Computed values

At the r²SCAN+rVV10 with HSE06 band edges level, thulium substituting for potassium in NbK3Se4 in Pnma, orthorhombic (defect on 8d at 0.06, 0.55, 0.29, under the growth conditions where it forms most easily) (remark: further charges may be stable) shows a formation energy with Fermi level in mid gap of 2.00 eV.
At the r²SCAN+rVV10 with HSE06 band edges level, As on Al's site in Al4Sb3As in P-43m shows an emission width at 300 K (electron capture at charge +1) of 0.20 eV.
According to HSE06, a magnesium–zirconium defect pair (MgAl–ZrAl) in sapphire (aluminium oxide) (remark: shallow levels aren't counted) has a highest stable charge of 1 e and a lowest stable charge of -2 e.
At the HSE06 level, the (10-11) surface of barium lanthanum iron oxide (Ba2LaFe3O9) in P-3m1, No. 164 (outermost layer a half-occupied layer of FeO2, subsurface LaO, FeO2 and BaO, from the bulk band edges) shows an ionization energy of 4.88 eV.